Computed values

According to PBEsol + transition-state theory with r2SCAN vibrations, the Si adatom on Ir/Si-terminated MnP-type IrSi(010) (ideal cut) (remark: the same calculation in r2SCAN missed its lab check on pure metals' adatoms; the perfect crystal would probably distort at 0 K; this ideal face wouldn't be stable in equilibrium; the crystal distorts easily, so it may depend on the cell; may not be converged with the cell's size) has a log10 of the surface mass-transport diffusivity δD in cm³/s at 100 °C (across [100], stoichiometric crystal) of -32.1, a log10 of the surface mass-transport diffusivity δD in cm³/s at 300 °C (across [100], stoichiometric crystal) of -24.0 and a log10 of the surface mass-transport diffusivity δD in cm³/s at 400 °C (across [100], stoichiometric crystal) of -21.8.
According to PBEsol + transition-state theory with r2SCAN vibrations, the Ni adatom on Si-terminated fluorite NiSi2(311) (ideal cut, lowest-energy termination) (remark: the same calculation in r2SCAN missed its lab check on pure metals' adatoms; its lowest form is Ni on Si's site plus Si adatom; which defect holds an off-stoichiometry is unsure; a lower path may exist; a lower form of the defect may exist; this ideal face wouldn't be stable in equilibrium) has a log10 of the surface mass-transport diffusivity δD in cm³/s at 100 °C (along [0-11], stoichiometric crystal) of -30.2, a log10 of the surface mass-transport diffusivity δD in cm³/s at 300 °C (along [0-11], stoichiometric crystal) of -23.4 and a log10 of the surface mass-transport diffusivity δD in cm³/s at 400 °C (along [0-11], stoichiometric crystal) of -21.5.